Simulation summary

At the r²SCAN+rVV10 with HSE06 band edges level, Sr-terminated SrZrO3(010) (orthorhombic perovskite type) with an In(101) overlayer shows an E_c − E_F at the interface of 1.54 eV.